{"compound": "barium strontium calcium oxide BaSr3Ca2O6", "space_group": "C2/m", "method": "r²SCAN+D3(BJ)", "formation energy per atom [eV per atom]": -3.04}
{"compound": "Al3MnTiZrHf", "space_group": "P3m1", "method": "DFT (LDA)", "remark": "doubtful: it includes the strain energy of another functional's geometry", "formation energy per atom [eV per atom]": -0.23}
{"compound": "intermetallic ZrPtZn", "space_group": "P-62m", "method": "DFT (PBEsol)", "formation energy per atom [eV per atom]": -0.83}
{"compound": "Ca2BaPAs", "space_group": "P4mm", "method": "WC", "remark": "doubtful: it includes the strain energy of another functional's geometry", "formation energy per atom [eV per atom]": -1.02}